Q: What does r2SCAN + spin-orbit coupling give for Ba3Si4As6 (space group P21/m)?
A: The valence-band spin splitting is 0.00 meV, the spin-splitting parameter α of the valence band is 0.00 eV Å, the CB spin splitting is 0.00 meV and the linear spin-splitting coefficient of the conduction band is 0.00 eV Å.

Q: What does HSE06 hybrid DFT give for TlMnVBr6 (space group C2)?
A: The theoretical smallest direct band-gap energy Eg,dir is 1.86 eV and the theoretical band gap with SOC is 1.71 eV.